* cubic ScAl (Pm-3m), Ni_Sc center, chemical potentials bounded by the elemental phases or spontaneous vacancy formation, competing compounds not considered: RPBE on r²SCAN geometries (remark: not checked against measurements; may not be converged with the cell's size) heat of solution of bulk nickel at the Sc-rich limit 0.19 eV, heat of solution of bulk nickel at the Al-rich limit -0.68 eV
* cubic rhodium aluminide (RhAl) (Pm-3m), Nb_Al center: optB86b-vdW on r²SCAN geometries (remark: not checked against measurements) heat of solution of niobium (references: bulk Nb and bulk Al) 2.10 eV
* hexagonal hafnium (Hf) (P6_3/mmc), B trapped at a vacancy, B neighboring 6 Hf, incl. vacancy formation, μ_B from B2H6 with H2 as product: PBEsol on rescaled r²SCAN geometries (remark: not checked against measurements; a site further from the vacancy may bind it more) solution energy without ZPE correction 2.06 eV, ZPE-corrected solution energy (ZPE from r2SCAN) 1.74 eV
* cubic palladium (Pd) (Fm-3m), F_i center, lowest-energy site, F coordinated by 4 Pd, F from HF with H2 released: RPBE on rescaled r²SCAN geometries (remark: not checked against measurements; run without spin, though r2SCAN would give the crystal moments) solution energy without ZPE correction 4.05 eV, ZPE-corrected solution energy (ZPE from r2SCAN) 4.00 eV
* cubic cobalt disilicide (CoSi2) (Fm-3m), Sc_Si center: DFT-r2SCAN (remark: not checked against measurements) heat of solution of scandium (references: bulk Sc and bulk Si) 0.67 eV
* orthorhombic iridium monosilicide (IrSi) (Pnma), Li_Si center: RPBE on r²SCAN geometries (remark: not checked against measurements) heat of solution of lithium (references: bulk Li and bulk Si) 1.80 eV
* single interstitial Sc atom in a-Si2N2O, q = +1 e, Fermi level in mid-gap, arithmetic mean over the global-minimum sites of the cells: DFT-r2SCAN (remark: not checked against measurements; a learned potential made the glass; the guest binds to a flaw of the glass in some cells; the glass settled further in some cells) insertion energy relative to bulk Sc -2.04 eV, solution energy with a gas-phase Sc atom as reference -6.05 eV
* hexagonal molybdenum phosphide (MoP) (P-6m2), O trapped at a vacancy of P, O coordinated by 3 Mo, vacancy formation energy included, O from H2O releasing H2, removed P referenced to elemental P: RPBE on rescaled r²SCAN geometries (remark: not checked against measurements) solution energy without ZPE correction 3.29 eV, ZPE-corrected solution energy (ZPE from r2SCAN) 3.07 eV
* hexagonal vanadium mononitride (VN) (P-6m2), Re_V center, chemical potentials bounded by the elemental phases or spontaneous vacancy formation, competing compounds not considered: RPBE on r²SCAN geometries (remark: not checked against measurements) heat of solution of bulk rhenium at the V-rich limit 2.04 eV, heat of solution of bulk rhenium at the N-rich limit 0.10 eV
* single interstitial Ni atom in a-MgSiO3, q = -1 e, Fermi level in mid-gap, arithmetic mean over the global-minimum sites of the cells: DFT-r2SCAN (remark: not checked against measurements; a learned potential made the glass) insertion energy relative to bulk Ni 3.38 eV, solution energy with a gas-phase Ni atom as reference -1.21 eV
* TaSi2 (P6222), B trapped at a vacancy of Ta, B next to 4 Si, including the vacancy's formation, B taken from α-rhombohedral B, removed Ta referred to the pure element: PBEsol on rescaled r²SCAN geometries (remark: not checked against measurements) solution energy without ZPE correction 4.32 eV
* Pd2Si (P-62m), Au on Si's site, the lowest of the inequivalent sites, rich limits set by the pure elements or spontaneous vacancies, ignoring other compounds: optB86b-vdW on r²SCAN geometries (remark: not checked against measurements) heat of solution of bulk gold at the Pd-rich limit -0.11 eV, heat of solution of bulk gold at the Si-rich limit 1.91 eV
* single Ir interstitial in bond-switching amorphous SiO2 of ordinary density, q = +3 e, Fermi level in mid-gap, arithmetic mean over the global-minimum sites of the cells: r²SCAN+rVV10 on r²SCAN geometries (remark: not checked against measurements; the glass is a bond-switching model) insertion energy relative to bulk Ir 11.75 eV, solution energy with a gas-phase Ir atom as reference 4.17 eV
* NiAl (Pm-3m), Be on Al's site, rich limits set by the pure elements or spontaneous vacancies, ignoring other compounds: DFT-r2SCAN (remark: not checked against measurements) heat of solution of bulk beryllium at the Ni-rich limit -0.51 eV, heat of solution of bulk beryllium at the Al-rich limit 0.55 eV
* V2AlC (P63/mmc), interstitial Cl, most stable site, Cl next to 3 Al and 2 V, Cl taken from HCl with release of H2: RPBE on rescaled r²SCAN geometries (remark: not checked against measurements) solution energy without ZPE correction 4.34 eV, ZPE-corrected solution energy (ZPE from r2SCAN) 4.35 eV
* PtAl2 (Fm-3m), In on Pt's site, rich limits set by the pure elements or spontaneous vacancies, ignoring other compounds: optB86b-vdW on r²SCAN geometries (remark: not checked against measurements) heat of solution of bulk indium at the Pt-rich limit 3.13 eV, heat of solution of bulk indium at the Al-rich limit 0.48 eV